compound	system	theory	remark	Si 2p binding energy minus its mean over interior atoms of the silicon without the defect [eV]
model 2 of the SiO2/Si(001) interface	Si atom (bonded to 1 H at 1.59 Å and 3 Si at 2.32 to 2.36 Å; bonded to the added H; 6.3 Å into the Si from the interface) at interstitial H (charge +1; 7.3 Å into the Si from the interface) in a stack	HSE06 ΔSCF	atoms' shifts narrowly missed their lab check; one small model of the interface; the frozen core made Si's shifts 12% too large in test molecules	1.14